First-principles data

calcite-type FeBO3 [R-3c] by DFT (PBEsol) => calculated smallest direct gap 0.619 eV
CrCo2Ge [P4/mmm], -1.6% isotropic strain within the (110) plane by OFR2 => density of states within about 0.2 eV of the Fermi level 0.446 states/eV per atom, mean Fermi velocity 2.699 10⁵ m/s, spin polarisation near the Fermi level 97.06 %, largest spin moment on one atom 2.198 μB